## CrMo$_4$ [R$\bar{3}$m]
HSE results
theoretical bandgap energy: 0.00 eV

## Ba$_2$PI [R3m]
r2SCANh results
theoretical bandgap energy: 2.21 eV